First-principles data

DD-RSH-CAM run on Sr6CaZr(BO3)6 [R-3], Al on Zr's site (remark: further charges may be stable) finished: acceptor level (0/-1) above E_v = 2.24 eV, acceptor level (0/-1) below E_c = 6.04 eV